[DFT-r2SCAN] Os2Pb3O8 (P2/m), (010) surface plane: surface energy = 0.29 J m-2
[DFT-r2SCAN] HfMg4N4 (P1): density = 5.16 g/cm3, E_compound − E_competing phases = 83 meV/atom, E_coh = 4.77 eV atom⁻¹
[r2SCAN+U] FeMn2LuSr2O9 (P21/c): density = 6.58 g/cm3, E_compound − E_competing phases = 29 meV/atom
[DFT-r2SCAN] MoTi2N4 (Cmcm): density = 5.59 g/cm3, E_coh = 6.20 eV atom⁻¹, Fermi-level density of states = 0.01 per eV per atom
[r2SCAN+rVV10] In2V2Te5 (P3m1): highest magnetic moment on any atom = 2.55 μB, volume magnetization μ0M = 0.00 T, Fermi-level spin polarization magnitude = 30 %, ferromagnetic stabilization energy relative to the lowest competing magnetic order = -67 meV per magnetic atom
[DFT-r2SCAN] Fe2MgY (Pmma): ΔHf = 0.00 eV atom⁻¹
[r2SCAN+rVV10] CrPt3CuS5 (C2/m): ΔHf = -0.55 eV atom⁻¹
[DFT-HSE06] Re4La2SrO12 (Pm): density = 8.89 g/cm3, E_compound − E_competing phases = 96 meV/atom